Relaxed structures from a DFT study of the aqueous cleavage of the Sc-O bond of ScCl2(H2O)-OSc(OH)2(H2O) (a cluster model of Sc2O3) by acid hydrolysis with H3O⁺; 3 further explicit waters, hydrolysis

They can include metastable forms and fragments. Learned potentials proposed many of the starting structures.

The reactants' complex (2 Cl, 15 H, 9 O and 2 Sc atoms, charge +1, singlet), relaxed in B3LYP-D4 in a continuum of water:
28
pbc="F F F"
O -0.72 0.408 3.099
Sc -0.23 0.036 0.989
O -1.957 -0.911 0.71
O -0.359 1.888 0.325
O 0.541 -0.703 -0.79
Sc -0.233 -0.58 -2.723
O 1.666 -0.61 1.861
Cl -1.429 -0.09 -4.821
Cl 0.509 -2.841 -3.271
O 1.605 0.089 4.473
O 1.714 0.113 -3.512
O -2.106 -1.116 -1.834
O -0.461 1.537 -2.241
H -1.516 0.015 3.488
H -2.763 -0.728 1.213
H -0.958 2.548 0.704
H 2.5 -0.577 1.367
H 1.278 -1.329 -0.713
H 1.861 -0.395 2.808
H -2.161 -1.048 -0.811
H 2.079 0.871 4.798
H 1.715 -0.588 5.16
H 2.18 -0.37 -4.213
H 1.824 1.057 -3.708
H -2.956 -0.834 -2.205
H 0.003 0.332 3.77
H -0.462 1.778 -1.254
H -1.165 2.048 -2.669

The products' complex (2 Cl, 15 H, 9 O and 2 Sc atoms, charge +1, singlet), relaxed in B3LYP-D4 in a continuum of water:
28
pbc="F F F"
O -1.14 -3.232 -2.168
Sc -0.129 -1.795 -0.857
O -1.456 -0.429 -1.464
O -0.595 -1.753 1.084
O 1.479 -0.661 -1.119
Sc -0.154 2.322 1.311
O 1.179 -3.599 -0.665
Cl -2.066 3.692 1.951
Cl 1.16 2.695 3.35
O -0.903 1.916 -0.66
O 1.549 1.194 0.642
O -1.113 0.556 1.952
O 0.732 4.079 0.299
H -0.786 -4.086 -2.463
H -2.408 -0.574 -1.555
H -0.081 -2.269 1.723
H 1.93 -3.563 -0.051
H 2.365 -1.015 -1.286
H 0.811 -4.494 -0.59
H -0.897 -0.408 1.616
H -1.15 0.971 -0.997
H -0.542 2.409 -1.412
H 1.544 0.459 -0.076
H 2.252 0.98 1.274
H -2.016 0.554 2.302
H -1.814 -2.964 -2.814
H 1.67 4.035 0.047
H 0.582 4.98 0.628

The reactants' complex (2 Cl, 15 H, 9 O and 2 Sc atoms, charge +1, singlet), relaxed in B3LYP-D4 in a continuum of water:
28
pbc="F F F"
O -0.242 1.181 3.368
Sc 0.081 0.396 1.311
O -1.654 -0.62 1.441
O -0.602 1.979 0.295
O 0.737 -0.536 -0.427
Sc -0.294 -0.983 -2.178
O 1.228 -1.214 2.413
Cl -1.82 -1.166 -4.111
Cl 0.746 -3.19 -2.364
O 1.385 -0.23 -3.411
O 2.057 1.437 1.601
O -1.924 -1.534 -0.912
O -0.814 1.133 -2.114
H 0.262 1.943 3.696
H -1.891 -1.197 0.068
H -1.319 2.547 0.613
H 1.071 -1.341 3.362
H 1.637 -0.894 -0.4
H 1.243 -2.104 2.024
H -1.775 -1.311 2.108
H 1.305 0.654 -3.805
H 1.818 -0.788 -4.077
H 2.302 2.144 0.983
H 2.862 0.914 1.746
H -2.841 -1.485 -1.219
H -1.144 1.278 3.714
H -1.628 1.433 -2.546
H -0.786 1.552 -1.178
